Computed values

Formula & Case & Theory & Remark & log10(r$_{net}$ / s⁻¹) per site at 250 °C, competing reactions neglected & log10(r$_{net}$ / s⁻¹) per site at 400 °C, competing reactions neglected & log10(r$_{net}$ / s⁻¹) per site at 550 °C, competing reactions neglected \\
\hline
a-SiO$_2$ (4.1 OH/nm²) & reaction O-H* + MoO2Br2 → O-MoO2Br* + HBr at a full inhibitor layer of acetic acid (bound by AcOH + OH* → C2H3O2* + H2O; 3.4 per nm²), less one molecule per cell,, 10 Pa gas pressure, 1.45 nm² cell & transition-state theory on ωB97M-V//r²SCAN+rVV10 & not checked against measurements; one patch of a glass that a learned potential made; the slab has a lower form; with estimated vibrations & -1.7 & -1.5 & -1.3 \\